{"compound": "bare Mo(110)", "system": "reaction C2F3O* → CF3* + CO* at a full inhibitor layer of CF3COOH (bound by CF3COOH → C2OF3* + O* + ½ H2; 3.9 per nm²), 1.54 nm² cell", "method": "r²SCAN+rVV10", "Bader charge of the reacting Mo atom at the transition state [e]": 0.71}
{"compound": "bare W(110) surface", "system": "reaction MoCl5 → MoCl4* + Cl* at a full inhibitor layer of 1-hexene (bound by BuCHCH2 → C6H11* + ½ H2; 3.4 per nm²), less one molecule per cell,, simulation cell cross-section 1.48 nm²", "method": "r²SCAN+rVV10", "remark": "an unconfirmed saddle; the inhibitors move aside, over an unknown barrier", "Bader charge of the reacting Mo atom at the transition state [e]": 1.13, "Bader charge of the reacting Cl atom at the transition state [e]": -0.63}
{"compound": "bare Pt(111) surface", "system": "reaction MoO2Cl2 → MoO2Cl* + Cl* at a full inhibitor layer of (dimethylamino)trimethylsilane (bound by SiMe3(NMe2) → SiC5H14N* + ½ H2; 1.8 per nm²), simulation cell cross-section 1.67 nm²", "method": "r²SCAN+rVV10", "Bader charge of the reacting Mo atom at the transition state [e]": 2.25, "Bader charge of the reacting Cl atom at the transition state [e]": -0.44}
{"compound": "amorphous SiO₂ with 4.1 OH/nm²", "system": "reaction O-H* + MoOCl4 → O-MoOCl3* + HCl at a full inhibitor layer of ethanol (bound by EtOH + OH* → C2H5O* + H2O; 3.4 per nm²), less one molecule per cell,, simulation cell cross-section 1.45 nm²", "method": "r²SCAN+rVV10", "remark": "an unconfirmed saddle; one patch of a glass that a learned potential made; the slab has a lower form", "Bader charge of the reacting Mo atom at the transition state [e]": 2.52, "Bader charge of the reacting Cl atom at the transition state [e]": -0.64}
{"compound": "amorphous Al₂O₃ with 7.2 OH/nm²", "system": "reaction O-H* + MoCl5 → O-MoCl4* + HCl at a full inhibitor layer of hexafluoroacetylacetone (enol) (bound by Hhfac + OH* → C5HO2F6* + H2O; 2.7 per nm²), less one molecule per cell,, simulation cell cross-section 1.11 nm²", "method": "r²SCAN+rVV10", "remark": "one patch of a glass that a learned potential made; the slab has a lower form", "Bader charge of the reacting Mo atom at the transition state [e]": 2.25, "Bader charge of the reacting Cl atom at the transition state [e]": -0.52}